First-principles data

Crystal	Symmetry	System	Functional	Remark	Mobility of electrons in the photodiode [cm²/(V s)]	Mobility of holes in the photodiode [cm²/(V s)]
Ru4Te7Se	R3	wavelength: 670, thickness: 2500, diameter: 30, bias: 5, gap: HSE06, bands: semilocal, shift: 0.13	AMSET (on r²SCAN's bands)	with an input set by hand	446.3	36.1
Al1 C1 N1 Si1	Pmn2₁	wavelength: 248, thickness: 2000, diameter: 50, bias: 3, gap: HSE06, bands: semilocal	AMSET (on r²SCAN's bands)	-	964.2	314.3
LaSbO₄ (lanthanum orthoantimonate)	P2₁/c	wavelength: 213, thickness: 1200, diameter: 40, bias: 3, gap: HSE06, bands: semilocal	AMSET (on r²SCAN's bands)	-	31.4	1.9
CdZnGe2As4	I-4	wavelength: 850, thickness: 800, diameter: 10, bias: 2.8, gap: HSE06, bands: hse06	AMSET (on HSE06's bands)	-	8922.6	472.2
Ga5 P3 Se3	Pmc2₁	wavelength: 430, thickness: 400, diameter: 20, bias: 0.8, gap: HSE06, bands: semilocal	AMSET (on r²SCAN's bands)	-	207.2	39.3
Bi2 S4 Sn1	R3̄m	wavelength: 940, thickness: 800, diameter: 10, bias: 2.8, gap: HSE06, bands: hse06	AMSET (on HSE06's bands)	-	64.3	17.0
Mg5 Sb12 Sn6 Zn1	I4̄	-	AMSET (on HSE06's bands)	-	782.7	520.9
As1 Cd1 Ga1 S1	R3m	wavelength: 530, thickness: 600, diameter: 10, bias: 0.5, gap: HSE06, bands: semilocal, electron mobility: 1200, hole mobility: 31	a device simulation on DFT inputs	with an input set by hand	1200.0	31.0
orthorhombic BiSbSe₃	Pnma	-	AMSET (on r²SCAN's bands)	-	28.2	6.5
Ge4 Mg1 S2	R3̄m	wavelength: 850, thickness: 1500, diameter: 30, bias: 3, gap: HSE06, bands: hse06, shift: 0.22	AMSET (on HSE06's bands)	with an input set by hand	1282.9	554.0
OsAs2P2	P21/c	wavelength: 980, thickness: 1000, diameter: 20, bias: 1, gap: HSE06, bands: hse06	AMSET (on HSE06's bands)	-	382.6	173.9
LiBiSiS4	P4/nbm	wavelength: 355, thickness: 2000, diameter: 80, bias: 5, gap: HSE06, bands: semilocal	AMSET (on r²SCAN's bands)	-	15.1	2.2
Li2Cd(CN2)2	P-3m1	wavelength: 277, thickness: 2000, diameter: 50, bias: 3, gap: HSE06, bands: semilocal	AMSET (on r²SCAN's bands)	-	19.8	6.7
Al2CS	I-42d	wavelength: 405, thickness: 400, diameter: 20, bias: 0.8, gap: HSE06, bands: semilocal	AMSET (on r²SCAN's bands)	-	392.8	66.1
CuBO2	I-42d	wavelength: 193, thickness: 1200, diameter: 40, bias: 3, gap: HSE06, bands: semilocal	AMSET (on r²SCAN's bands)	-	73.2	1.2
Al4 As2 S3	Pca2₁	wavelength: 266, thickness: 1200, diameter: 40, bias: 3, gap: HSE06, bands: semilocal	AMSET (on r²SCAN's bands)	-	96.4	5.2
Al3 As4 Tl1	I4̄2m	wavelength: 630, thickness: 600, diameter: 10, bias: 0.5, gap: HSE06, bands: semilocal	AMSET (on r²SCAN's bands)	-	327.0	123.6
Ca1 N2 Sn1	Pca2₁	-	AMSET (on r²SCAN's bands)	-	175.1	26.4
SrSnS2	Pm	wavelength: 580, thickness: 500, diameter: 5, bias: 0, gap: HSE06, bands: semilocal	AMSET (on r²SCAN's bands)	-	123.3	104.9
MoO₃ (molybdenum(VI) oxide)	P2₁	wavelength: 355, thickness: 2000, diameter: 50, bias: 3, gap: HSE06, bands: semilocal	AMSET (on r²SCAN's bands)	-	56.3	7.8
BeIrSbTe2	Pca21	wavelength: 430, thickness: 500, diameter: 20, bias: 1.2, gap: HSE06, bands: semilocal	AMSET (on r²SCAN's bands)	-	74.1	50.7
C2 Ca1 Cd1 N4	R3̄m	wavelength: 248, thickness: 2000, diameter: 50, bias: 3, gap: HSE06, bands: semilocal	AMSET (on r²SCAN's bands)	-	20.0	8.3
InSiSe3	R-3	wavelength: 470, thickness: 400, diameter: 20, bias: 0.8, gap: HSE06, bands: semilocal, shift: 0.32	AMSET (on r²SCAN's bands)	with an input set by hand	241.6	23.5
As2 Ga3 Ge1 Sb1	Imm2	wavelength: 850, thickness: 800, diameter: 10, bias: 2.8, gap: HSE06, bands: hse06	AMSET (on HSE06's bands)	-	12892.3	1014.5